Calculated properties

- amorphous La0.38Ti0.33Hf0.29O1.81: r²SCAN+rVV10 (remark: a learned potential made the glass) volumetric mass density 6.440 g/cm^3, Young's modulus (Y) 105 GPa, mean coordination of the cations 6.38, average bond distance 2.235 Å, formation energy -3.64 eV atom⁻¹
- amorphous Si93Zr7 oxynitride with 62% N: r²SCAN (remark: a learned potential made the glass) static dielectric constant 7.74
- amorphous C45B34N21 at 3.289 g/cm³: r²SCAN with HSE06's shift (remark: a learned potential made the glass; this method failed a lab check: refractive index) refractive index (633 nm) 2.779
- amorphous Mo62B38: r²SCAN (remark: a learned potential made the glass) volumetric mass density 8.673 g/cm^3, average coordination number 11.4, average bond distance 2.585 Å, formation energy -0.0748 eV atom⁻¹
- amorphous zirconium hafnium oxynitride (Hf/(Zr+Hf) = 0.39, N/(N+O) = 0.5): r²SCAN with HSE06's shift (remark: a learned potential made the glass) calculated Tauc gap energy ET 2.96 eV, refractive index (633 nm) 2.574
- amorphous Y56Al28Zr16 oxide: r²SCAN+rVV10 (remark: a learned potential made the glass) volumetric mass density 4.777 g/cm^3, Young's modulus (Y) 119 GPa, mean coordination of the cations 5.88, average bond distance 2.172 Å, formation energy -3.66 eV atom⁻¹
- amorphous Hf0.44Zr0.39Sc0.17O1.92: r²SCAN+rVV10 (remark: a learned potential made the glass) volumetric mass density 6.810 g/cm^3, Young's modulus (Y) 121 GPa, mean coordination of the cations 6.08, average bond distance 2.102 Å, formation energy -3.69 eV atom⁻¹
- amorphous Ge0.26Te0.35Se0.32S0.07: r²SCAN+rVV10 (remark: a learned potential made the glass) volumetric mass density 4.677 g/cm^3, Young's modulus (Y) 18.0 GPa, average coordination number 2.57, average bond distance 2.497 Å, formation energy -0.0874 eV atom⁻¹
- amorphous Ta0.31Ti0.27Zr0.27Y0.15O2.08: r²SCAN with HSE06's shift (remark: a learned potential made the glass) calculated Tauc gap energy ET 4.30 eV, refractive index (633 nm) 2.177
- amorphous aluminum silicon lanthanum oxynitride (Si/(Al+Si+La) = 0.38, La/(Al+Si+La) = 0.12, N/(N+O) = 0.1): r²SCAN (remark: a learned potential made the glass) formation energy -2.917 eV atom⁻¹
- amorphous Ge0.07Se0.93: r²SCAN (remark: a learned potential made the glass) static dielectric constant 7.91
- amorphous Bi0.63W0.37O2.05: r²SCAN+rVV10 (remark: a learned potential made the glass) volumetric mass density 7.712 g/cm^3, Young's modulus (Y) 43.3 GPa, mean coordination of the cations 5.44, average bond distance 2.149 Å, formation energy -1.83 eV atom⁻¹
- amorphous Zr0.42Ti0.38Al0.2O1.9: r²SCAN+rVV10 (remark: a learned potential made the glass) volumetric mass density 4.534 g/cm^3, Young's modulus (Y) 132 GPa, mean coordination of the cations 5.83, average bond distance 2.014 Å, formation energy -3.44 eV atom⁻¹
- amorphous Al0.38Si0.26Y0.24Hf0.12O1.69: r²SCAN with HSE06's shift (remark: a learned potential made the glass) calculated Tauc gap energy ET 6.02 eV, refractive index (633 nm) 1.777
- amorphous B0.53Si0.31Na0.16O1.5: r²SCAN with HSE06's shift (remark: a learned potential made the glass) calculated Tauc gap energy ET 7.27 eV, refractive index (633 nm) 1.477
- amorphous Zr54Hf38Ba8 oxynitride with 50% N: r²SCAN (remark: a learned potential made the glass) static dielectric constant 26.2
- amorphous Pb0.45Nb0.27Zr0.2Bi0.08O1.65: r²SCAN (remark: a learned potential made the glass) static dielectric constant 22.7
- amorphous Zn0.59Al0.23Zr0.18O1.29: r²SCAN with HSE06's shift (remark: a learned potential made the glass) refractive index (633 nm) 1.943
- amorphous Ge24As8Se68: r²SCAN with HSE06's shift (remark: a learned potential made the glass) refractive index (1550 nm) 2.465
- amorphous Ge0.12Sb0.15Te0.42Se0.31: r²SCAN (remark: a learned potential made the glass) static dielectric constant 23.7
- amorphous Ga0.53Zn0.47O1.27: r²SCAN+rVV10 (remark: a learned potential made the glass) volumetric mass density 5.273 g/cm^3, Young's modulus (Y) 99.1 GPa, mean coordination of the cations 4.34, average bond distance 1.933 Å, formation energy -1.81 eV atom⁻¹
- amorphous In0.91Zn0.09Ox: r²SCAN with HSE06's shift (remark: a learned potential made the glass) refractive index (633 nm) 2.153
- amorphous Si35Te48Se17: r²SCAN with HSE06's shift (remark: a learned potential made the glass; this method failed a lab check: Tauc gap, between like materials) calculated Tauc gap energy ET 1.40 eV
- amorphous Sc44Ta31Hf25 oxide: r²SCAN+rVV10 (remark: a learned potential made the glass) volumetric mass density 6.791 g/cm^3, Young's modulus (Y) 123 GPa, mean coordination of the cations 6.03, average bond distance 2.066 Å, formation energy -3.51 eV atom⁻¹
- amorphous As0.14Te0.13Se0.73: r²SCAN with HSE06's shift (remark: a learned potential made the glass) refractive index (1550 nm) 3.060
- amorphous Ge0.18Si0.16As0.13Te0.435Se0.095: r²SCAN+D3 (remark: a learned potential made the glass) formation energy 0.00117 eV atom⁻¹
- amorphous Al0.84Sc0.11Ta0.05O1.55: r²SCAN with HSE06's shift (remark: a learned potential made the glass) calculated Tauc gap energy ET 5.45 eV, refractive index (633 nm) 1.770
- amorphous hafnium strontium aluminum silicon oxynitride (Sr/(Hf+Sr+Al+Si) = 0.33, Al/(Hf+Sr+Al+Si) = 0.1, Si/(Hf+Sr+Al+Si) = 0.1, N/(N+O) = 0.3): r²SCAN with HSE06's shift (remark: a learned potential made the glass) calculated Tauc gap energy ET 3.87 eV, refractive index (633 nm) 2.039
- amorphous Sn65In35 oxide: r²SCAN+rVV10 (remark: a learned potential made the glass) volumetric mass density 6.693 g/cm^3, Young's modulus (Y) 120 GPa, mean coordination of the cations 5.84, average bond distance 2.099 Å, formation energy -1.77 eV atom⁻¹
- Cu0.57Ta0.37Zr0.06 glass: r²SCAN (remark: a learned potential made the glass) volumetric mass density 12.11 g/cm^3, average coordination number 12.3, average bond distance 2.758 Å, formation energy 0.124 eV atom⁻¹
- amorphous Al0.58Si0.24Nb0.18O1.8: r²SCAN+rVV10 (remark: a learned potential made the glass) volumetric mass density 3.258 g/cm^3, Young's modulus (Y) 101 GPa, mean coordination of the cations 4.48, average bond distance 1.787 Å, formation energy -3.05 eV atom⁻¹
- amorphous Al0.53Si0.27Ba0.2O1.53: r²SCAN+rVV10 (remark: a learned potential made the glass) volumetric mass density 3.361 g/cm^3, Young's modulus (Y) 74.1 GPa, mean coordination of the cations 4.82, average bond distance 2.085 Å, formation energy -3.20 eV atom⁻¹